First-principles data

a-SiO2 (4.1 OH/nm²), reaction Ru(chd)(CO)3 → Ru(chd)(CO)2* + CO (Ru(chd)(CO)3 = tricarbonyl(1,3-cyclohexadiene)ruthenium) at a full inhibitor layer of (dimethylamino)trimethylsilane (bound by SiMe3(NMe2) + H* → SiC3H9* + C2H7N; 2.8 per nm²), 1.45 nm² cell, gas at 10 Pa by transition-state theory on optB88-vdW//r²SCAN+rVV10 (remark: not checked against measurements; from a constrained structure, not a true saddle; one patch of a glass that a learned potential made; the slab has a lower form; with estimated vibrations) → Arrhenius activation energy of the reaction from the adsorbed state at 250 °C 2.01 eV, log10(k/s⁻¹) from the adsorbed state at 250 °C -5.4, log10 of the reactive sticking coefficient at 250 °C -17.4
amorphous WO3 with 4.1 OH/nm² (model of the native oxide on W), reaction C3H9Si* + H2 → C3H10Si + H* at a full inhibitor layer of (dimethylamino)trimethylsilane (bound by SiMe3(NMe2) + H* → SiC3H9* + C2H7N; 2.7 per nm²), 1.46 nm² cell, gas at 10 Pa by transition-state theory on r²SCAN+rVV10 (remark: this method missed its lab check on layers' densities and losses; a higher saddle may lie on the way; one patch of a glass that a learned potential made) → Arrhenius activation energy of the reaction from the adsorbed state at 250 °C 2.32 eV, log10 of the prefactor of the reaction from the adsorbed state in s⁻¹ at 250 °C 11.0, log10(k/s⁻¹) from the adsorbed state at 250 °C -11.3, log10 of the rate constant of the reverse reaction in s⁻¹ at 250 °C 2.2, log10 of the reactive sticking coefficient at 250 °C -24.4
clean (110) facet of W, reaction MoO2Cl2 → MoO2Cl* + Cl* at a full inhibitor layer of dichlorodimethylsilane (bound by SiMe2Cl2 → SiC2H6* + 2 Cl*; 2.0 per nm²), 1.48 nm² cell, gas at 10 Pa by transition-state theory on r²SCAN+rVV10 (remark: not checked against measurements; the inhibitors move aside, over an unknown barrier; with estimated vibrations) → Arrhenius activation energy of the reaction from the adsorbed state at 400 °C 0.10 eV, log10 of the prefactor of the reaction from the adsorbed state in s⁻¹ at 400 °C 13.2, log10(k/s⁻¹) from the adsorbed state at 400 °C 12.5, log10 of the rate constant of the reverse reaction in s⁻¹ at 400 °C 7.1, log10 of the reactive sticking coefficient at 400 °C 0.0
clean (111) facet of Cu, reaction [CH2O3S]H* + RuO4 → [CH2O3S]ORuO2(OH)* at a full inhibitor layer of methanesulfonic acid (bound by MeSO3H → CH3SO3* + ½ H2; 5.4 per nm²), 1.48 nm² cell, gas at 10 Pa by transition-state theory on rev-vdW-DF2//r²SCAN+rVV10 (remark: not checked against measurements; an unconfirmed saddle; the adsorbed precursor is ionized, so this holds only at about one per cell; the reference layer relaxed to a lower form; with estimated vibrations) → Arrhenius activation energy of the reaction from the adsorbed state at 250 °C 1.43 eV, log10(k/s⁻¹) from the adsorbed state at 250 °C -2.3
amorphous Al2O3 with 7.2 OH per nm², reaction O-H* + SiH3Me → O-SiH2Me* + H2 (SiH3Me = methylsilane), 1.11 nm² cell, gas at 10 Pa by transition-state theory on ωB97M-V//r²SCAN+rVV10 (remark: r2SCAN+rVV10 missed its lab check on sticking probabilities; a higher saddle may lie on the way; includes a surface proton's move; one patch of a glass that a learned potential made; other bonds change too; the slab has a lower form) → Arrhenius activation energy of the reaction from the adsorbed state at 250 °C 0.87 eV, log10(k/s⁻¹) from the adsorbed state at 250 °C 2.1
amorphous Si3N4 surface with 4.3 NH2 nm⁻² and 4.3 NH nm⁻², reaction [C2H3O2]* + Mo(C6H6)2 → [C2H3O2]Mo(C6H6)* + C6H6 at a full inhibitor layer of acetic acid (bound by AcOH + NH2* → C2H3O2* + NH3; 4.3 per nm²), less one molecule per cell,, 1.16 nm² cell, gas at 10 Pa by transition-state theory on r²SCAN+rVV10 (remark: not checked against measurements; from a constrained structure, not a true saddle; its edge-sharing tetrahedra may be unusually reactive; one patch of a glass that a learned potential made; the slab has a lower form; the true top may be higher; with estimated vibrations) → Arrhenius activation energy of the reaction from the adsorbed state at 250 °C 0.69 eV, log10 of the prefactor of the reaction from the adsorbed state in s⁻¹ at 250 °C 12.2, log10(k/s⁻¹) from the adsorbed state at 250 °C 5.6
bare Pt(111), reaction Ru(tmm)(CO)3 → Ru(tmm)(CO)2* + CO* (Ru(tmm)(CO)3 = tricarbonyl(trimethylenemethane)ruthenium) at a full inhibitor layer of aniline (bound by aniline → aniline*; 1.8 per nm²), less one molecule per cell,, 1.67 nm² cell, gas at 10 Pa by transition-state theory on rev-vdW-DF2//r²SCAN+rVV10 (remark: not checked against measurements; with estimated vibrations) → Arrhenius activation energy of the reaction from the adsorbed state at 250 °C 0.32 eV, log10(k/s⁻¹) from the adsorbed state at 250 °C 10.0, log10 of the rate constant of the reverse reaction in s⁻¹ at 250 °C 7.8, log10(r_fwd / s⁻¹) per site at 250 °C, reverse reaction neglected 4.2
bare Ru(0001), reaction RuCp2 → C10H9Ru* + H* (by C-H scission; RuCp2 = bis(cyclopentadienyl)ruthenium) at a full inhibitor layer of butanethiol (bound by BuSH → C4H9S* + ½ H2; 5.7 per nm²), less one molecule per cell,, 1.57 nm² cell, gas at 10 Pa by transition-state theory on rev-vdW-DF2//r²SCAN+rVV10 (remark: not checked against measurements; an unconfirmed saddle; with estimated vibrations) → Arrhenius activation energy of the reaction from the adsorbed state at 250 °C 1.16 eV, log10(k/s⁻¹) from the adsorbed state at 250 °C 0.9, log10 of the rate constant of the reverse reaction in s⁻¹ at 250 °C 9.1, log10 of the reactive sticking coefficient at 250 °C -12.3